Calculated properties

the rubidium fluoride (001) surface (Fm-3m, cubic) (16.4 Å thick layer) was studied in HSE06@PBE, where its ionization potential (IP) equals 7.4 eV.

Within DFT-PBEsol, the cristobalite-type germanium dioxide (001) surface (P4₁2₁2, tetragonal) (9.0 Å thick layer) is found to have an ionization potential (IP) of 8.0 eV.